DFT results

Compound, Symmetry, Method, Remark, Formation energy [eV/atom]
B₂GaO₆Sr, "R3̄, rhombohedral", rVV10, doubtful: it includes the strain energy of another functional's geometry, -2.41